Computed values

According to r2SCAN, with a whole hole, HfW2O8 (C2/c) (element: O, hole: whole) has a first inflection point of the O K-edge with a full core hole of 530.9 eV, a photon energy of the first O K-edge NEXAFS peak (FCH) of 531.8 eV, a cross-section σ at the first oxygen K-edge NEXAFS peak with a full 1s hole of 0.858 Mb and a photon energy of the most intense O 1s NEXAFS resonance with a full core hole of 535.3 eV.

According to DFT-PBEsol, HfIn4C4 (P-3m1) has a magnetic moment per atom of 0.00 μB per atom.